DFT results

- Ru2CoPtSi8 (R-3m): SevenNet-0 (machine-learned potential) enthalpy of formation -0.4 eV per atom
- AuCuSn2 (P-3m1): PET-OMAD-S (machine-learned potential) enthalpy of formation -0.1 eV per atom
- MgZn (Pm-3m): DFT-r2SCAN (remark: doubtful: it includes the strain energy of another functional's geometry) enthalpy of formation -0.1 eV per atom; vs experimental value: MgZn (phase not stated): formation enthalpy -4 kcal/mol (298 K)
- CdHg5S3Te3 (P3m1): PET-OMAD-S (machine-learned potential) enthalpy of formation -0.2 eV per atom
- Ta2CuAl (Pmmm): PW91 (remark: doubtful: it includes the strain energy of another functional's geometry) enthalpy of formation -0.1 eV per atom
- ordered Bi2Se1.5Te1.5 (Pm): DFT (LDA) (remark: doubtful: it includes the strain energy of another functional's geometry) enthalpy of formation -0.2 eV per atom
- ScNbAs2 (P-6m2): DFT-PBEsol enthalpy of formation -1.0 eV per atom
- Eu2Ag2Pb (P42/mnm): PBE+U enthalpy of formation -0.4 eV per atom
- LaSb3O9 (C2221): DFT (LDA) (remark: doubtful: it includes the strain energy of another functional's geometry) enthalpy of formation -1.8 eV per atom
- ordered Sc0.5Ga0.5N (C2/m): DFT-PBE enthalpy of formation -0.9 eV per atom
- KNbS3 (R3m): DFT (LDA) enthalpy of formation -1.1 eV per atom
- LaBa2TaO6 (C2/m): DFT-PBEsol enthalpy of formation -3.2 eV per atom
- Zr2WAlN4 (Cm): rev-vdW-DF2 enthalpy of formation -1.2 eV per atom
- GaAlNSb (Pmm2): DFT-PBE enthalpy of formation -0.2 eV per atom
- Li2TaNbO6 (R-3): DFT-PBE (remark: doubtful: it includes the strain energy of another functional's geometry) enthalpy of formation -2.6 eV per atom
- SnGe3Se3Te (Pm): rev-vdW-DF2 enthalpy of formation -0.2 eV per atom
- LiPtF6 (R-3): DFT-PBE (remark: doubtful: it includes the strain energy of another functional's geometry) enthalpy of formation -1.7 eV per atom
- AgO2 (Fd-3m): MACE-MPA-0 (machine-learned potential) enthalpy of formation 0.2 eV per atom
- InAl3S6 (Cm): DFT (LDA) (remark: doubtful: it includes the strain energy of another functional's geometry) enthalpy of formation -1.1 eV per atom
- In3GaTe2Se2 (F222): WC enthalpy of formation -0.3 eV per atom
- In2AlSbAs2 (I-4m2): DFT (LDA) enthalpy of formation -0.2 eV per atom
- SnSi5Ge6 (Cm): PET-OMAD-S (machine-learned potential) enthalpy of formation 0.0 eV per atom
- ordered Hf0.5Zr0.5Si2 (F222): optB86b-vdW enthalpy of formation -0.5 eV per atom
- In4Al2Sb2PN3 (Pm): r2SCAN+SOC (remark: doubtful: it includes the strain energy of another functional's geometry) enthalpy of formation -0.3 eV per atom
- NbZr2TiSi4 (Pm): DFT-PBE enthalpy of formation -0.8 eV per atom
- AgIn (Pm-3m): SCAN (remark: doubtful: it includes the strain energy of another functional's geometry) enthalpy of formation 0.1 eV per atom
- ZrTaSi (Ima2): optB88-vdW (remark: doubtful: it includes the strain energy of another functional's geometry) enthalpy of formation -0.6 eV per atom
- BaPbZr2O6 (Pmm2): MACE-MPA-0 (machine-learned potential) enthalpy of formation -3.0 eV per atom
- Sc4IrPtGa2 (R-3m): PET-OMat-S (machine-learned potential) enthalpy of formation -0.9 eV per atom
- Cd2Co3Ni3C2 (P-4m2): DFT-PBEsol enthalpy of formation 0.0 eV per atom
- lanthanum yttrium oxide (P-3m1): DFT-PBEsol enthalpy of formation -3.6 eV per atom
- Zr4AlSn (P-6m2): DFT-PBEsol enthalpy of formation -0.5 eV per atom